compound & space group & system & functional & remark & result \\
\hline
amorphous In-Ga-Zn oxide (In:Ga:Zn = 2:1:3) & - & O atom (bonded to 1 In, 1 Ga and 2 Zn; to 1 In, 1 Ga and 1 Zn without the defect; 3.12 Å from the defect) at an O vacancy holding two H (charge +2; as one H on metal and a hydroxyl; the missing O was bonded to 1 Ga and 3 Zn; nearest metals Zn at 1.9 Å, Zn at 2.0 Å, Zn at 2.3 Å, Ga at 3.1 Å and Zn at 3.4 Å) & HSE06 on r2SCAN geometries & such values missed their lab check; a learned potential made the glass & C_Q(¹⁷O) -3.77 MHz \\
aniline adsorbed on GaAs(100)-(2×2), ending in As-S pairs & - & coverage 0.78 × 10¹⁴ cm⁻², molecular state & ωB97M-V//r2SCAN+rVV10 & not checked against measurements & electronic adsorption energy ΔE_ads, exothermic negative -0.75 eV \\
HfO₂ + 12.5 at.% Y (cation basis), orthorhombic Pbca, antipolar, with 3.12% of O sites empty to balance the dopant charge & - & polar-phase (001) in-plane lattice, ε∥ = 0%, this phase in its lowest-energy epitaxial orientation, single quasirandom Hf₂₈Y₄O₆₂ supercell & r2SCAN+rVV10 & - & ECN of Y 6.7; mean Y bond length 2.283 Å; ECN of Hf 6.6; mean Hf bond length 2.127 Å; ECN of O 3.4; mean O bond length 2.138 Å \\
corundum-type gallium(III) oxide & - & La replacing Ga & DD-RSH-CAM & this charge state isn't settled & distance between La and its nearest neighbor O in the +3 charge state 2.22 Å; displacement of La from the lattice site in charge state +3 0.61 Å \\
diamond (carbon) & - & Hg at a substitutional site, S = 1/2 center, net charge -1, symmetry ~C3v & PBEsol on HSE06 geometries & a mean over unlike nuclei or directions & spin population summed over all C atoms 0.84 electrons; spin population summed over all Hg atoms 0.16 electrons \\
Na at the coincidence interface of Cu(111) with β-Si3N4(0001) & - & substituting for Cu 0.3 Å from the interface plane, one solute atom per 0.50 nm², matched at 9:1 surface cells, rotated by 0°, Si3N4 strained by -0.3% and -0.3% & r2SCAN & not checked against measurements; an idealized interface, with no sites tried inside the Si3N4 & energy of the segregated solute minus that of the solute on a substitutional site in bulk Cu -1.37 eV \\
SiHI2 adsorbed on Si-terminated tetragonal MoSi2(112) precovered with 6.5 Br per nm² & - & 1.24 nm² cell & rev-vdW-DF2 & this method missed its lab check on clean surfaces; the surface itself rearranges; the layer rearranges into a higher form than its reference, and a lower one may exist; the layer has a lower arrangement that the search missed & energy of formation from HI(g), SiH₄(g) and H₂(g) -1.55 eV \\
rearranged form of amorphous InGaZnO4 with OH, after adsorbing 6.9 HCl per nm² & - & removal of one surface atom as ZnCl2(g), 1.16 nm² cell & RPBE//r2SCAN+rVV10 & not checked against measurements; a rebuilt layer, which a real surface needn't reach; an upper bound; one patch of a glass that a learned potential made & removal energy of the most easily removed site found, with surface species providing any ligands 1.07 eV \\
alpha-Al2O3 & R-3c & Cr on Al's site, charge -2, spin 5/2, about C3 symmetry, nucleus: Cr with 3 O at 2.01 Å, part of the defect and with the most spin & PBEsol on HSE06 geometries & not checked against measurements & chromium-53 nuclear quadrupole coupling constant (NQCC) -30.4 MHz \\
anatase TiO₂ co-doped with 1 Bi and 1 Ta on Ti sites per 16 formula units & - & most stable arrangement identified, P1 cell fully relaxed at 0 GPa, ideal anatase axis convention with a ≤ b & PBEsol on r2SCAN+rVV10 geometries & this method missed its lab check & ε∞ along a 6.60; high-frequency relative permittivity ε∞ in the b direction 6.71; electronic (ion-clamped) permittivity along c 6.08 \\
silicon (100) surface, initially bare with p(2×2) buckled dimers, with 13.5 × 10¹⁴ S atoms/cm² adsorbed & - & 1.18 nm² slab cell & r2SCAN+rVV10 & a rebuilt layer, which a real surface needn't reach; from a provisional projection & bond-averaged S-Si ICOHP for added S atoms with Si coordination number 2 -6.35 eV; average S–Si ICOBI of added S atoms coordinated to 2 Si 0.91 \\
amorphous indium gallium zinc oxide with an atomic ratio of In:Ga:Zn = 10:1:1 & - & O atom (bonded to 2 In, 1 Ga and 1 Zn; 3.49 Å from the defect) at an O vacancy holding one H (charge +1; as H on metal; the missing O was bonded to 2 In and 1 Ga; nearest metals In at 1.8 Å, In at 2.2 Å, Ga at 2.8 Å, In at 3.2 Å and In at 3.6 Å) & HSE06 on r2SCAN geometries & such values missed their lab check; a learned potential made the glass & C_Q(¹⁷O) 3.94 MHz \\
amorphous indium zinc oxide with an atomic In:Zn ratio of 1:3 & - & Zn atom (bonded to 4 O; 3.48 Å from the defect) at interstitial H (charge -1; as H on metal; nearest metals Zn at 1.6 Å, Zn at 1.7 Å, Zn at 2.7 Å, In at 2.9 Å and Zn at 3.2 Å) & LAK on r2SCAN geometries & such values missed their lab check; a learned potential made the glass; usually not the lowest form at this charge; includes a lasting rearrangement of the glass & ⁶⁷Zn NMR quadrupolar coupling parameter C_Q 22.3 MHz \\
gaseous RuO(OH)2 & - & name: dihydroxooxoruthenium & G0W0@ωB97X-D3(BJ)//ωB97X-D3(BJ) & not checked against measurements; a ground state's spin is unsure & binding energy of occupied level 7, counted from the highest, with levels of like energy grouped 13.1 eV; binding energy of occupied level 8, counted from the highest, with levels of like energy grouped 14.0 eV; binding energy of occupied level 9, counted from the highest, with levels of like energy grouped 14.3 eV; binding energy of occupied level 10, counted from the highest, with levels of like energy grouped 14.7 eV; binding energy of occupied level 11, counted from the highest, with levels of like energy grouped 15.2 eV; binding energy of occupied level 12, counted from the highest, with levels of like energy grouped 17.2 eV \\
amorphous In-Ga-Zn oxide (In:Ga:Zn = 1:3:6) & - & O atom (bonded to 2 Ga and 1 Zn; 3.31 Å from the defect) at interstitial H (charge -1; as H on metal; nearest metals Zn at 1.6 Å, Zn at 1.7 Å, Zn at 2.8 Å, Zn at 2.8 Å and Ga at 2.9 Å) & LAK on r2SCAN geometries & such values missed their lab check; a learned potential made the glass; usually not the lowest form at this charge; includes a lasting rearrangement of the glass; the sign means little, as η is near 1 & C_Q(¹⁷O) 4.01 MHz \\
gaseous BCl2(NH3) & - & name: amminedichloroboron & binary-encounter-Bethe (BEB) theory on Hartree-Fock orbitals with an ωB97M-V threshold & this method missed its lab check & peak electron-impact TICS 11.8 Å² \\